Computed values

clean rutile SnO2(110), ordered monolayer of the phosphonic acid C6H2F5O3P (R-PO(OH)2 → RPO3H* + H*, R = pentafluorophenyl, H* on a surface anion)
functional: rev-vdW-DF2
remark: not checked against measurements; sensitive to the slab's thickness; a small difference, which magnifies errors; at one density or more, protons moved, so the layer isn't quite the equation's product
energy change per molecule added on taking the packing density from 1.86 to 2.33 per nm² (negative if energy is released): -3.8 eV
energy change per molecule added on taking the packing density from 2.33 to 3.11 per nm² (negative if energy is released): -2.1 eV

Ti2CN (#141), Cl bound to the N vacancy, Cl, neighbours: 6×Ti, 8×C, 4×N
functional: r²SCAN
remark: rough, from a coarse k-mesh
V_rel: 12.1 Å3

a-In2O3, O atom (bonded to 4 In; 3.02 Å from the defect) at an O vacancy with one H 2.6 Å away (charge -1; as H on metal; the missing O was bonded to 4 In; the metals nearest to the vacant site are In at 1.8 Å, In at 2.1 Å, In at 2.3 Å, In at 3.0 Å and In at 3.9 Å)
functional: LAK on r²SCAN geometries
remark: such values missed their lab check; a learned potential made the glass; it may ionize in a larger cell; metals trap two of the electrons, and in HSE06 such forms are almost never as stable as charge +1
¹⁷O quadrupolar coupling constant C_Q: 5.09 MHz

Ge(110) with one F on each top Ge atom, etch step (*Ge)GeF3 + Br(g) → *Ge• + GeBrF3(g) (Br• breaking the last Ge-Ge back bond; once the site has reacted with 2 F2), 1.36 nm² supercell
functional: RPBE//r²SCAN+rVV10
remark: r2SCAN+rVV10 missed its lab check on barriers; semilocal DFT tends to lower or remove radicals' barriers; without the halogen atom's spin-orbit coupling
apparent activation barrier relative to the separated reactants: 0.44 eV

bare m-HfO2(001) surface, ordered monolayer of the sulfonic acid C6H6O3S (R-SO3H → RSO3* + H*, R = phenyl, H* on a surface anion)
functional: optB88-vdW on rev-vdW-DF2 geometries
remark: this kind of calculation missed its lab check; at one density or more, includes a rearrangement of the surface
grafting density σ with the lower energy per molecule (tested at 2.53 and 3.79): 2.53 molecules/nm²

amorphous In-Ga oxide (In:Ga = 1:2), O atom (bonded to 3 Ga; 3.18 Å from the defect) at an O vacancy with two H 3.5 and 4.1 Å away (charge 0; as two H on metals; the missing O was bonded to 1 In and 2 Ga; the metals nearest to the vacant site are Ga at 2.0 Å, In at 2.0 Å, Ga at 2.3 Å, In at 3.0 Å and In at 3.5 Å)
functional: r²SCAN
remark: not checked against measurements; a learned potential made the glass; with the core hole its sign may differ
initial-state O 1s binding energy relative to the average for oxygen in the defect-free film: 0.52 eV
change in the atom's initial-state O 1s binding energy on introducing the defect: 0.29 eV

the reactant complex of the gas-phase protolysis Co(tmeda)Cl2 + CH3CH(CH3)OH → Co(CH3CH(CH3)O)(tmeda)Cl + HCl, quartet; tmeda: tetramethylethylenediamine
functional: ωB97X-D3(BJ)
scissile Co–Cl bond distance: 2.29 Å
Mayer bond order of the Co–Cl bond broken in the reaction: 0.74
scissile H–O bond distance: 0.97 Å
Mayer bond order of the H–O bond broken in the reaction: 0.91
cobalt–oxygen distance for the bond that the reaction forms: 2.31 Å
cobalt-oxygen bond order from Mayer analysis for the bond that the reaction forms: 0.21

SiCl* dissociation to Cl* and Si* on CoSi2(110) with mixed Co/Si termination
functional: harmonic transition-state theory on r²SCAN+rVV10//rev-vdW-DF2
remark: the same calculation in rev-vdW-DF2 missed its lab check on barriers
200 °C forward rate constant, log10(k/s⁻¹): -0.3
300 °C forward rate constant, log10(k/s⁻¹): 2.0
400 °C forward rate constant, log10(k/s⁻¹): 3.6
base-10 logarithm of the per-site reverse rate constant in s⁻¹ at 300 °C and unit coverages: 6.4